DFT results

r²SCAN gives F on C's site at the C core of the Frank partial of vacancy type in SiC (P63mc) (4H polytype, Burgers vector 1/4[0001], line along ⟨11-20⟩, fault plane (0001), lowest core structure found, one defect per 12.3 Å of line) a nearest-neighbour distance of F in the bulk, charge state +1 of 1.79 angstrom and a q_Löwdin(F), bulk, defect charge +1 of -0.42 e.